DFT results

HSE06 run on Ba4SSe3 in R-3m, rhombohedral, (11-20) surface, 6.9 Å thick layer finished: CBM depth below vacuum = 2.07 eV
HSE06 run on intermetallic TiPt3 in I4/mmm, tetragonal, (100) surface, 9.7 Å thick layer finished: calculated band gap = 0.00 eV
vdW-DF3-opt2 run on lithium barium phosphide (LiBaP) in P63/mmc, hexagonal, (11-20) surface, 6.7 Å thick layer (remark: doubtful: it includes the strain energy of another functional's geometry) finished: γ_surf = 0.93 J m⁻²
r2SCAN-L run on TiSbSe4 in C2/m, sheet, 3 layers finished: average DOS within approximately ±0.2 eV of the Fermi level = 0.375 states/eV per atom